Cs4Bi2O5 (Cm, #8) | DFT-HSE06 | average bond length from Bi to its 3 closest atoms 2.050 Å